First-principles data

pristine Rh(111) surface, reaction MoCl5 → MoCl4* + Cl* (dissociative adsorption), 0.99 nm² simulation cell by r²SCAN+rVV10 (remark: r2SCAN+rVV10's magnetism here may be an artefact) → Bader charge of the reacting Rh atom at the transition state 0.09 e, Bader charge of the reacting Mo atom at the transition state 1.58 e, Bader charge of the reacting Cl atom at the transition state -0.44 e